DFT results

PBEsol on HSE06 geometries predicts that Ga_Al-Zn_Al in aluminium nitride (charge 0, spin 1/2, about Cs symmetry, nucleus: Ga with 4 N at 1.94 to 1.95 Å, part of the defect, 4.9 Å from the atom with the most spin) (remark: the isotropic part lacks core polarization) has an isotropic ⁶⁹Ga hyperfine coupling a of -10.6 MHz and an axial ⁶⁹Ga hyperfine coupling b (A∥ = a + 2b) of 4.14 MHz.